With r2SCAN, we obtain for Nb2PdPt9 (space group P4/mmm) an average imaginary part of the interband relative permittivity (800–2500 nm) of 54.
With r2SCAN, we obtain for Sc4AsSe4 (space group I4/m, #87) an average imaginary part of the interband relative permittivity (800–2500 nm) of 2.3.
With r2SCAN, we obtain for SmCuCd (space group P-62m, #189) an average imaginary part of the interband relative permittivity (800–2500 nm) of 36.
Calculations on La3Al3Sn2 (space group Cmcm) with r2SCAN yield an average imaginary part of the interband relative permittivity (800–2500 nm) of 27.